DFT results

Q: What does r2SCAN+U give for the strontium copper manganese oxide Sr<sub>3</sub>CuMnO<sub>6</sub> (C2/c)?
A: The shear modulus μ is 64 GPa and the Young modulus is 162 GPa.

Task: estimate the DFT-r2SCAN result for the Dy-Ni-Sn compound Dy<sub>2</sub>Ni<sub>2</sub>Sn (P4/mbm).
Answer: mass per unit volume 9.58 g/cm3, decomposition energy ΔE<sub>d</sub> (compound minus competing phases) 20 meV/atom and electronic density of states at the Fermi level N(E<sub>F</sub>) 0.55 per eV per atom